crystal	symmetry	system	method	remark	result
Tl2ZnF4	I4/mmm	(0 0 1)-oriented surface, slab thickness = 20.7 Å	HSE06	-	mean nearest-neighbour distance 2.283 angstrom; film thickness (nucleus to nucleus) 18.45 angstrom; minimum interatomic distance 1.977 angstrom
Sc5PdGa4	P4/mmm	-	r2SCAN	-	density of states within about 0.2 eV of the Fermi energy 0.389 states/eV per atom
MoSSe	Pnnm	sheet, 1 layer	HISS+SOC	-	E_vac − E_VBM 6.0 eV
ordered InP0.5As0.5	P4/mmm	-	PBEsol	-	density of states within about 0.2 eV of the Fermi energy 0.517 states/eV per atom; avg. Fermi velocity vF 7.049 10⁵ m/s
LaPd2GaGe	P4/nmm	-	PBEsol	-	lowest Γ-point phonon frequency excluding acoustic modes (imaginary reported as negative) 64.65 cm-1
In3Al2N3P2	Cm	(010) surface, 3.6 Å film	optB88-vdW	-	calculated E_gap 1.9 eV
InSn3Bi	P2_1/m	(0 1 0)-oriented surface, slab thickness = 8.0 Å	PBEsol	doubtful: the cells may differ in a second way, such as a distortion that only some of them made, so their differences needn't come from the stated change	surface formation energy 0.5 J m⁻²
NaBC	P-6m2	substitutional gallium impurity at the boron site (GaB), 1 in every 12 substituted	DD-RSH-CAM	doubtful: the step to a band edge, which was taken from another method's bands, may not hold here	calculated largest energy gap near the Fermi level 1.148 eV; calculated E_gap (HOMO-LUMO) 1.148 eV